Computed values

## 4H-SiC (No. 186), B–Be complex (BC–BeSi), in its lowest form at each charge
HSE06 results
remark: not checked against measurements
thermodynamic transition level ε(-1/-2) relative to the valence band maximum at a hydrostatic volumetric strain of -1.5%: 2.122 eV
thermodynamic transition level ε(-1/-2) relative to the valence band maximum at a hydrostatic volumetric strain of +1.5%: 2.125 eV
CTL (-1/-2) referenced to the valence band edge, -2% in-plane biaxial strain on (001): 2.088 eV
CTL (-1/-2) referenced to the valence band edge, +2% in-plane biaxial strain on (001): 2.025 eV
thermodynamic transition level (-1/-2) relative to the valence band maximum, uniaxial stress along [100] giving -1% strain, energetically preferred orientation: 2.075 eV
thermodynamic transition level (-1/-2) relative to the valence band maximum, uniaxial stress along [100] giving +1% strain, energetically preferred orientation: 2.097 eV

## HfZrO4 (Pc), F on O's site next to Sr on Hf's site, an ordered alloy, in its lowest form at each charge
HSE06 results
remark: unreliable, as a carrier is only weakly bound; not checked against measurements
thermodynamic transition level ε(-1/-3) relative to the valence band maximum at a hydrostatic volumetric strain of -1.5%: 5.489 eV
thermodynamic transition level ε(-1/-3) relative to the valence band maximum at a hydrostatic volumetric strain of +1.5%: 5.435 eV
CTL (-1/-3) referenced to the valence band edge, -2% in-plane biaxial strain on (001): 5.373 eV
CTL (-1/-3) referenced to the valence band edge, +2% in-plane biaxial strain on (001): 5.518 eV
(-1/-3) charge transition level above the VBM at -1% strain under uniaxial stress along [100]: 5.436 eV
(-1/-3) charge transition level above the VBM at +1% strain under uniaxial stress along [100]: 5.486 eV